formula & space group & method & remark & result & expt. \\
\hline
alluaudite Fe$_{2}$MnNa$_{2}$O$_{12}$P$_{3}$ & - & DFT-HSE06 & - & calculated direct band gap 1.10 eV & - \\
F$_{4}$K$_{2}$O$_{2}$Te & I4/m, No. 87 & DFT-HSE06 & - & calculated direct band gap 5.45 eV; calculated E$_{g}$ (with SOC) 5.43 eV; calculated smallest direct gap including spin–orbit coupling (SOC) 5.45 eV & - \\
C16H18Cu3N2O18P4 & P-1 & DFT-HSE06 & - & calculated direct band gap 4.05 eV & - \\
Se$_{3}$Tl$_{3}$Tm & P2$_{1}$/m, No. 11 & DFT-HSE06 & 4f levels left out & calculated direct band gap 2.00 eV; calculated E$_{g}$ (with SOC) 1.06 eV; calculated smallest direct gap including spin–orbit coupling (SOC) 1.78 eV & - \\
Cl$_{2}$Cu$_{3}$H$_{6}$NiO$_{6}$ & R$\bar{3}$m, No. 166 & DFT-HSE06 & - & calculated direct band gap 3.88 eV & - \\
Cl$_{5}$KLaNa & C2/c, No. 15 & DFT-HSE06 & - & calculated direct band gap 6.13 eV; calculated E$_{g}$ (with SOC) 6.05 eV & - \\
KO$_{4}$PaRb$_{2}$ & P2/m, No. 10 & DFT-HSE06 & - & calculated direct band gap 4.30 eV; calculated E$_{g}$ (with SOC) 4.16 eV; calculated smallest direct gap including spin–orbit coupling (SOC) 4.16 eV & - \\
FeH$_{6}$Li$_{3}$Na & R$\bar{3}$m, No. 166 & DFT-HSE06 & - & calculated direct band gap 3.94 eV; calculated E$_{g}$ (with SOC) 3.69 eV & - \\
AuCdCsS$_{2}$ & Cmme, No. 67 & DFT-HSE06 & - & calculated direct band gap 3.31 eV; calculated E$_{g}$ (with SOC) 2.94 eV; calculated smallest direct gap including spin–orbit coupling (SOC) 3.10 eV & AuCdCsS2 (orthorhombic): band gap 3.06 eV \\
Rb3Al2As3 & P21/m & r2SCAN+rVV10 & - & calculated direct band gap 1.78 eV & - \\
Be$_{3}$O$_{5}$Rb$_{4}$ & C2/c, No. 15 & DFT-HSE06 & - & calculated direct band gap 4.60 eV; calculated E$_{g}$ (with SOC) 4.59 eV & - \\
KRhNpS3 & Cmcm & DFT-HSE06 & - & calculated direct band gap 1.16 eV & - \\